DFT results

YbRbO₂ (R3̄m), O-site F (F_O), on 1 of 14 sublattice sites | GGA-PBEsol | density of states N(E) averaged over approximately EF ± 0.4 eV 3.201 states/eV per atom
alpha-rubidium telluride, (010) slab, film 5.5 angstroms in thickness | HSE | calculated band gap 2.03 eV; vs measured: bulk Rb2Te (phase not stated): band gap 3.3 eV
rubidium calcium chloride (RbCaCl₃) (P4/mbm), (100) slab, film 11.1 angstroms in thickness | LDA | ionization potential 7.26 eV
CdCa₂As₂ (Cmc2₁), neutral vacancy on the Ca sublattice (V_Ca) (5-fold site), vs. pure elements, 30 atoms/cell | MACE-MPA-0+D3(BJ) (machine-learned potential) | defect formation energy 4.05 eV
CsVO3 (Pbcm), (010) surface, 12.1 Å film | HSEsol | calculated smallest direct gap 4.543 eV
CuPdAu7 (P312) | rMS-RPBEl | formation energy per atom -0.04 eV atom⁻¹
WVO₅ (C2/c) | HSE | calculated band gap 0.00 eV
ZnPd₂V (P4/mmm) | MS-B86bl (remark: doubtful: it includes the strain energy of another functional's geometry) | formation energy per atom -0.42 eV atom⁻¹
AuCu3-type YTl3 (Pm-3m), neutral Y-on-Tl antisite, 32-atom cell | WC | density of states N(E) averaged over approximately EF ± 0.4 eV 0.527 states/eV per atom
VNi5 (C2/m) | r²SCAN | unit cell dimension a 7.897 angstrom | lattice constant b 3.456 angstrom | c 4.986 angstrom | density 8.889 g/cm^3 | mean nearest-neighbor separation 2.449 angstrom | angle β between the conventional lattice vectors a and c 109.0 degrees
Zn₅YMg₇ (Cm), neutral vacancy on the Zn sublattice (V_Zn) (12-fold site), vs. pure elements, 26 atoms/cell | SevenNet-0 (machine-learned potential) | defect formation energy 0.86 eV
FeV₃Hf₂ (R3̄m), neutral vacancy on the Hf sublattice (v_Hf), supercell of 24 atoms | r2SCAN-L | density of states N(E) averaged over approximately EF ± 0.4 eV 1.253 states/eV per atom
Al₃CoRu₂ (P3̄m1) | vdW-DF2 | density of states N(E) averaged over approximately EF ± 0.4 eV 0.715 states/eV per atom
SnAgY₂ (P4/mmm), neutral vacancy on the Sn sublattice (V_Sn), supercell of 32 atoms | r²SCAN | density of states N(E) averaged over approximately EF ± 0.4 eV 0.791 states/eV per atom
kesterite ZnCu₂GeTe₄, Ge-site P (P_Ge), on 1 of 4 sublattice sites | HSE | calculated gap between the highest occupied and lowest unoccupied levels 0.000 eV
barium cobaltite (BaCoO₃) (R3̄m), Co-site Ir (Ir_Co) (site 1 of 2), on 1 of 6 sublattice sites | HSE03 | net spin magnetisation per cell 10 Bohr magnetons | maximum spin magnetic moment on a single atom 3.138 Bohr magnetons
Al4AsPSb2 (P2/m) | HSE | calculated band gap 0.00 eV
hexagonal MnCoGe (P63/mmc), Pb substituting for Mn, 1 in 12 | GGA-PBEsol | density of states N(E) averaged over approximately EF ± 0.4 eV 0.803 states/eV per atom | near-EF spin polarization -12.55 % | net spin magnetisation per cell 30.51 Bohr magnetons | maximum spin magnetic moment on a single atom 2.826 Bohr magnetons
SnPb₄S₃Se₂ (Imm2), (100) slab, film 8.4 angstroms in thickness | revTPSS | calculated band gap 1.14 eV
AlZn₂Cu (I4/mmm) | GGA-PBEsol | density of states N(E) averaged over approximately EF ± 0.4 eV 0.333 states/eV per atom
Cu₂Pt₃Mo (P4/mmm), (110) slab, film 11.7 angstroms in thickness | r2SCAN+SOC | workfunction 5.03 eV
Co₂RhRb₂S₄ (Fmmm), (110) slab, film 4.9 angstroms in thickness | LDA (remark: doubtful: it includes the strain energy of another functional's geometry) | surface energy 1.00 J/m²
Al6AsSb5 (C2), (100) surface, 19.3 Å film | HSE12 | calculated smallest direct gap 1.434 eV
CuNi₄Y₂As₃ (P4̄m2), neutral antisite Ni on the As sublattice (Ni_As) (5-fold site), supercell of 30 atoms | r2SCAN+rVV10 (remark: doubtful: the average over energy may be far from the value at the Fermi level itself, and can even change the other way) | density of states N(E) averaged over approximately EF ± 0.4 eV 0.606 states/eV per atom